Simulation summary

PBEsol predicts that Sr2UP2O10 in C2/m has a lowest optical phonon at the zone centre (negative if imaginary) of -58.16 cm⁻¹, a mean electronic relative permittivity of 3.252 and a long-wavelength refractive index (mean over directions) of 1.803. PBEsol gives Ga4BP5 in I-4m2 a lowest optical phonon at the zone centre (negative if imaginary) of 79.95 cm⁻¹. MACE-MPA-0 (machine-learned potential) predicts that Al5AsGa3N7 in R3m has a lowest optical phonon at the zone centre (negative if imaginary) of 49.85 cm⁻¹. rVV10 gives C14H10 in P21 a lowest optical phonon at the zone centre (negative if imaginary) of 36.14 cm⁻¹. LDA gives CrIr6V in P4/mmm a lowest optical phonon at the zone centre (negative if imaginary) of 108.5 cm⁻¹. HSEsol gives GaNi2Ti in P4/mmm a lowest optical phonon at the zone centre (negative if imaginary) of 145.2 cm⁻¹. PBEsol predicts that LuO4Sb in I4_1/amd has a lowest optical phonon at the zone centre (negative if imaginary) of 45.06 cm⁻¹, a mean electronic relative permittivity of 4.320, a long-wavelength refractive index (mean over directions) of 2.079 and a birefringence (extraordinary less ordinary index) of 0.194. HSE06 predicts that ReMoP2 in P63/mmc has a lowest optical phonon at the zone centre (negative if imaginary) of 84.25 cm⁻¹. WC gives CuF6V in R-3 a lowest optical phonon at the zone centre (negative if imaginary) of 107.3 cm⁻¹. r²SCAN+D3(BJ) gives NbPt4Se8Te2 in P3m1 a lowest optical phonon at the zone centre (negative if imaginary) of 14.64 cm⁻¹. PET-OMat-S (machine-learned potential) predicts that Nb5V4W in P4/mmm has a lowest optical phonon at the zone centre (negative if imaginary) of -32.04 cm⁻¹. PBEsol predicts that LaRuSn in P4/nmm has a lowest optical phonon at the zone centre (negative if imaginary) of 73.65 cm⁻¹. PBEsol gives Ca2HgO3 in P-3m1 a lowest optical phonon at the zone centre (negative if imaginary) of 77.77 cm⁻¹, a mean electronic relative permittivity of 5.338 and a long-wavelength refractive index (mean over directions) of 2.310. PBEsol gives NaBaAgGeS4 in I-4 a lowest optical phonon at the zone centre (negative if imaginary) of 36.31 cm⁻¹, a mean electronic relative permittivity of 5.785 and a long-wavelength refractive index (mean over directions) of 2.405. PET-OMat-S (machine-learned potential) gives Ca8CoNi3 in Pm a lowest optical phonon at the zone centre (negative if imaginary) of 28.10 cm⁻¹. LDA predicts that AgGaIrZn in F-43m has a lowest optical phonon at the zone centre (negative if imaginary) of 120.7 cm⁻¹.